Crystal & Symmetry & System & Functional & Remark & Result \\
\hline
the gas-phase reaction SbMe3 + NH3 → SbMe2(NH2) + CH4 & - & - & ωB97M(2)//PBE0-D3(BJ) & not checked against measurements; the barrier from the reactants' complex may be much higher & ΔH‡ (298 K), one step, relative to separated reactants 198.9 kJ/mol \\
atomic O adsorbed on bare IrO2(110) & - & coverage 0.83 per nm² & r²SCAN+rVV10 & this method missed its lab check; the thin slab distorts & ΔE_ads (negative means binding) -4.16 eV; adsorption energy per half O₂ molecule consumed, free O₂ as reference -1.33 eV \\
the aqueous equilibrium [Cu(NH2OH)(H2O)3]⁺ ⇌ [Cu(NH2OH)(OH)] + 2 H2O + H⁺ & - & ligand, in any protonation state: hydroxylamine & ωB97M-V/SMD//B3LYP-D4 with 12 explicit outer waters plus a DLPNO-CCSD(T) correction found without them & the same calculation in ωB97M-V/SMD missed its lab check; the method's mean absolute error on like measurements is 1.9 log units & acid dissociation constant (pKa) at 25 °C 5.7 \\
amorphous InGaZnO4 of low density (5.24 g/cm³) & - & Zn atom (bonded to 3 O and 1 H; to 4 O without the defect; 1.78 Å from the defect) at interstitial H (charge -1; as H on metal; nearest metals Zn at 1.7 Å, Zn at 1.8 Å, Zn at 3.5 Å, Ga at 3.6 Å and In at 3.7 Å) & LAK on r²SCAN geometries & such values missed their lab check; a learned potential made the glass; usually not the lowest form at this charge; includes a lasting rearrangement of the glass & C_Q(⁶⁷Zn) 27.0 MHz \\
dissociative electron attachment to gas-phase AlFBr₂ yielding AlFBr⁻ + Br & - & - & B2GP-PLYP-D3(BJ)//ωB97X-D3(BJ) & not checked against measurements & 0 K thermochemical threshold energy 1.99 eV \\
fluorinated m-ZrO₂(1̄11) with 18.0 F/nm² & - & reaction Zr* + 4 F* + 4 Hacac(g) → Zr vacancy + Zr(acac)4(g) + 4 HF(g) at a top Zr atom (originally bonded to already come out onto the surface, 6.4 Å from its site, and has 6 F), restructured surface, 1.33 nm² supercell & RPBE//r²SCAN+rVV10 & r2SCAN+rVV10 missed its lab check on which materials etch; the surface has many rebuilt forms, and lower ones may exist; the surface is metastable, as it has a lower form & energy of the overall reaction per atom removed 2.88 eV \\
cluster of 6 Ir atoms on α-cristobalite SiO₂(101) terminated by 2.4 OSi(CH3)3 and 2.4 OH groups per square nanometer & - & - & r²SCAN+rVV10 & this method missed its lab check; reactions weren't searched for, so a lower one may exist & energy of the surface-bond-breaking configuration relative to the lowest-energy intact configuration -0.13 eV \\
diamond cubic Si & Fd3̄m & germanium–vacancy pair (Ge_{Si}–v_{Si}), charge -1, spin 3/2, about C3v symmetry, nucleus: Si with 4 Si at 2.36 to 2.37 Å, 2.37 Å from the atom with the most spin, mean of 3 alike & r²SCAN on HSE06 geometries & the ground state is unsure; rough, as it's sensitive to the k-mesh; the isotropic part lacks core polarization & ²⁹Si a_iso -5.51 MHz; ²⁹Si dipolar hyperfine coupling T (A∥ = a_iso + 2T) -1.37 MHz \\
F on O's site in amorphous In-Ga-Zn oxide (In:Ga:Zn = 1:3:6) & - & charge +1, as a fluoride ion, with F bonded to Ga at 1.86 Å, Zn at 2.27 Å, Zn at 2.40 Å & r²SCAN & a learned potential made the glass & highest local vibrational mode frequency of the defect (harmonic, frozen host) 477 cm⁻¹; net atomic charge of that F from Bader analysis -0.80 e \\
Al/Rh-terminated RhAl(110) with adsorbed Al(C₂H₅)₂ & - & - & r²SCAN+rVV10//rev-vdW-DF2 & the same calculation in rev-vdW-DF2 missed its lab check & formation energy relative to Al(s), CH₄(g) and H₂(g) 1.35 eV \\
RuAl & Pm-3m & free-standing 0.75 nm thick (100) film, 5 atomic layers, both faces Al-terminated, 300 K, current along [010] & r²SCAN & not checked against measurements & ballistic conductance divided by width (G_b/W) 4.80 G₀/nm; Sharvin conductance per unit cross section G_Sh/A 0.499 ×10¹⁵ S/m²; (G_bal/A)/(G_bal/A)_bulk 0.394; ratio of electrical conductivity to that of the bulk for a common constant relaxation time 0.454 \\
cubic La₃TlC & Pm3̄m & r2SCAN lattice parameters and atomic positions & r²SCAN with spin–orbit coupling + Boltzmann transport with a constant mean free path & the same calculation in r2SCAN missed its lab check & ordinary R_H at 295 K (low-field limit, negative if electron-like) 5.67 ×10⁻¹⁰ m³/C \\
Ta(110) under 3% of biaxial tension & - & - & r²SCAN+rVV10 & - & WF 4.86 eV \\
Si-terminated hexagonal MoSi₂(101̄1) with adsorbed CH₂CHCCH & - & - & detailed balance with unit sticking on RPBE//rev-vdW-DF2 & the same calculation in rev-vdW-DF2 missed its lab check on binding energies & common logarithm of the desorption rate coefficient k_des in s⁻¹ at 200 °C -5.1; common logarithm of the desorption rate coefficient k_des in s⁻¹ at 300 °C -0.7; common logarithm of the desorption rate coefficient k_des in s⁻¹ at 400 °C 2.4 \\
amorphous In-Ga oxide (In:Ga = 1:5) & - & Ga atom (neighbours O at 1.86, 1.88, 1.94, 1.97 and 2.25 Å; nearest metal Ga at 3.02 Å; 4.72 Å from the defect) at an O vacancy (charge +1; the missing O was bonded to 1 In and 2 Ga; nearest metals Ga at 1.7 Å, In at 1.9 Å, Ga at 2.3 Å, Ga at 3.2 Å and Ga at 3.4 Å) & LAK on r²SCAN geometries & a learned potential made the glass; this form is never the stable one in HSE06 & s-orbital spin population in the atom's PAW sphere 0.003 electrons; p-electron spin moment of the atom within its PAW sphere 0.003 electrons; d contribution to the atomic spin moment inside the PAW sphere 0.001 electrons \\
O vacancy near the interface of Hf₀.₅Zr₀.₅O₂/SiO₂ on the (001) surface of Si & - & 0.8 Å into the amorphous SiO2 from interface 3, the second interface of SiO2 with Hf0.5Zr0.5O2, at a site bonded to 1 Hf + 1 Si + 1 Zr & HSE06 & one site in one model; one charge is only metastable; the defect moves or rebonds away from this site; not converged with the cell's size; this method missed its lab check & ε(+2/0) − E_VBM, Si -0.12 eV; thermodynamic transition level (+2/0), energy below the conduction band minimum of Si 1.25 eV; trap energy E_T − E_V for the +2/0 transition, with respect to the a-Hf₀.₅Zr₀.₅O₂ valence band 3.17 eV; E_C − E_t (+2/0, a-Hf₀.₅Zr₀.₅O₂) 2.14 eV; trap energy E_T − E_V for the +2/0 transition, with respect to the a-SiO₂ valence band 3.73 eV; E_C − E_t (+2/0, a-SiO₂) 3.75 eV \\